Simulation summary

crystal & method & remark & migration barrier of the pair of substitutional Pt and a vacancy on Cu sites (along [001]) [eV] & migration barrier of the pair of substitutional Pt and a vacancy on Cu sites (along [1-20]) [eV] & migration barrier of the Pt interstitial or interstitialcy (along [001]) [eV] & migration barrier of the Pt interstitial or interstitialcy (along [1-20]) [eV] \\
\hline
Pt migration along the Σ5 (210)[001] symmetric tilt grain boundary in fcc Cu & RPBE & the same calculation in r2SCAN missed its lab check & 0.60 & 0.66 & 0.94 & 1.26 \\